DFT results

At the MACE-MPA-0 (machine-learned potential) level, Cu2NiSe4Si (No. 31) shows a min. optical phonon freq. at Γ (imag. as negative) of 44.30 cm⁻¹.

At the r2SCAN level, AlCu6 (No. 148) shows a volume per atom of 11.9 A^3/atom.